Simulation summary

double perovskite barium zinc tungstate by r2SCAN => calculated minimum direct band gap 3.494 eV
SnSe (tin monoselenide) [P21/m, no. 11] by HSE06 => calculated minimum direct band gap 1.058 eV, hole conductivity effective mass (directional harmonic mean) 0.148 m0 [measured: SnSe (Pnma): smallest direct gap = 1.3 eV; SnSe (orthorhombic, distorted NaCl, Pnma): hole mass = 0.15 m_e]
NaRb2NF6 [Fm-3m, no. 225] by LDA => calculated minimum direct band gap 2.907 eV
Hg4CdZn2STe6 [Cm, no. 8] by HSE06 => calculated minimum direct band gap 0.624 eV